compound & case & theory & remark & result \\
\hline
α-cristobalite SiO$_{2}$(101) surface with 4.9 single silanol groups per nm² & N atom (in C3H10HfNO2; bonded to 2 C and Hf) of the adsorbed product of the step O-Hf(NEtMe)2(OH)* + H2O → O-Hf(NEtMe)(OH)2* + HNEtMe (earlier: Hf(NEtMe)4 binds at O-H and loses NEtMe as HNEtMe, then H2O replaces the grafted group's NEtMe with OH, releasing HNEtMe), adsorption density 0.61 nm⁻² & r2SCAN on r2SCAN+rVV10 geometries & the product may have lower forms & net Bader charge of the nitrogen atom in the ground state -1.30 e; final-state Bader charge of N, including the core-hole charge -1.19 e; number of electrons gained by the adsorbate on core-hole formation from Bader analysis, which overestimates the charge transfer 0.14 \\
adsorbed HCHO on amorphous HfO$_{2}$ at an OH coverage of 6.7 groups per nm² & molecular adsorbate, areal density 0.84 nm⁻² & r2SCAN+rVV10 & one small patch, and a learned potential made the glass; at best metastable, as a reacted form is lower in r2SCAN+rVV10; a bond of the surface opens & energy cost of deforming the surface to its adsorbed geometry 2.00 eV; adsorbate contribution to the deformation energy 1.50 eV; interaction energy of the deformed adsorbate and surface -4.48 eV; nonlocal dispersion contribution to the adsorption energy -0.15 eV; ΔZPE_ads 0.17 eV; harmonic wavenumber of the highest-frequency adsorbate mode 2988 cm^-1 \\